Calculated properties

* Pt5Pd2Sc (space group I4/mmm, no. 139): r²SCAN reflectivity at 450 nm 63 %, reflectivity at 550 nm 68 %, reflectivity at 633 nm 69 %, reflectivity at 650 nm 68 %
* AcAsO (space group Cmcm, no. 63): r²SCAN reflectivity at 450 nm 24 %, reflectivity at 550 nm 14 %, reflectivity at 633 nm 33 %, reflectivity at 650 nm 35 %
* BiIn2Sb (space group P-4m2, no. 115): r2SCAN+rVV10 reflectivity at 450 nm 36 %, reflectivity at 550 nm 39 %, reflectivity at 633 nm 42 %, reflectivity at 650 nm 42 %
* CoPt (space group I41/amd): r²SCAN reflectivity at 450 nm 62 %, reflectivity at 550 nm 66 %, reflectivity at 633 nm 67 %, reflectivity at 650 nm 66 %
* Zr6AuIn (space group P4/mmm): r²SCAN reflectivity at 450 nm 51 %, reflectivity at 550 nm 60 %, reflectivity at 633 nm 66 %, reflectivity at 650 nm 67 %
* Pb3Zr5O (space group P6_3/mcm, no. 193): r²SCAN reflectivity at 450 nm 49 %, reflectivity at 550 nm 46 %, reflectivity at 633 nm 48 %, reflectivity at 650 nm 48 %
* NiBaSi2 (space group Pmmn, no. 59): r²SCAN reflectivity at 450 nm 42 %, reflectivity at 550 nm 42 %, reflectivity at 633 nm 45 %, reflectivity at 650 nm 44 %
* Sn2La6NF (space group Fm-3m, no. 225): r2SCAN+rVV10 reflectivity at 450 nm 42 %, reflectivity at 550 nm 48 %, reflectivity at 633 nm 52 %, reflectivity at 650 nm 51 %
* Gd3OsAl3Ge2 (space group P-62m): r²SCAN reflectivity at 450 nm 50 %, reflectivity at 550 nm 45 %, reflectivity at 633 nm 48 %, reflectivity at 650 nm 48 %
* Sn2NiMg (space group Cmmm, no. 65): r²SCAN reflectivity at 450 nm 60 %, reflectivity at 550 nm 55 %, reflectivity at 633 nm 55 %, reflectivity at 650 nm 55 %
* BaPrMn2O5 (space group P4/mmm): r2SCAN+U reflectivity at 450 nm 15 %, reflectivity at 550 nm 11 %, reflectivity at 633 nm 9 %, reflectivity at 650 nm 8 %
* YPdPtAl (space group P-6m2): r²SCAN reflectivity at 450 nm 40 %, reflectivity at 550 nm 47 %, reflectivity at 633 nm 64 %, reflectivity at 650 nm 66 %
* Sn3Pd4Sr2As (space group P-4m2, no. 115): r²SCAN reflectivity at 450 nm 37 %, reflectivity at 550 nm 61 %, reflectivity at 633 nm 69 %, reflectivity at 650 nm 69 %
* Au4GaSb (space group P-1): r²SCAN reflectivity at 450 nm 75 %, reflectivity at 550 nm 77 %, reflectivity at 633 nm 77 %, reflectivity at 650 nm 77 %
* ZnIr2B2 (space group I4/mmm, no. 139): r²SCAN reflectivity at 450 nm 43 %, reflectivity at 550 nm 38 %, reflectivity at 633 nm 43 %, reflectivity at 650 nm 44 %
* In3AgPd2Y2La (space group Amm2, no. 38): r²SCAN reflectivity at 450 nm 52 %, reflectivity at 550 nm 52 %, reflectivity at 633 nm 54 %, reflectivity at 650 nm 54 %
* Y3Ir2PtZn3 (space group P-62m): r²SCAN reflectivity at 450 nm 51 %, reflectivity at 550 nm 53 %, reflectivity at 633 nm 63 %, reflectivity at 650 nm 64 %
* Zr8Sn2C3N3 (space group P-3m1): r²SCAN reflectivity at 450 nm 50 %, reflectivity at 550 nm 57 %, reflectivity at 633 nm 58 %, reflectivity at 650 nm 58 %
* RuYLa (space group P-62m, no. 189): r²SCAN reflectivity at 450 nm 61 %, reflectivity at 550 nm 57 %, reflectivity at 633 nm 61 %, reflectivity at 650 nm 61 %
* In2Cu2RhNiZr2 (space group P-4m2, no. 115): r²SCAN reflectivity at 450 nm 48 %, reflectivity at 550 nm 43 %, reflectivity at 633 nm 46 %, reflectivity at 650 nm 46 %
* Al5InCaBa4 (space group P-6m2, no. 187): r²SCAN reflectivity at 450 nm 45 %, reflectivity at 550 nm 50 %, reflectivity at 633 nm 51 %, reflectivity at 650 nm 52 %
* Mg6In5Ge (space group P2/m): r²SCAN reflectivity at 450 nm 79 %, reflectivity at 550 nm 78 %, reflectivity at 633 nm 69 %, reflectivity at 650 nm 69 %
* PtFe4Ti (space group F-43m, no. 216): r²SCAN reflectivity at 450 nm 53 %, reflectivity at 550 nm 61 %, reflectivity at 633 nm 61 %, reflectivity at 650 nm 62 %
* Rh2CoAl (space group P4/mmm): r²SCAN reflectivity at 450 nm 60 %, reflectivity at 550 nm 54 %, reflectivity at 633 nm 55 %, reflectivity at 650 nm 55 %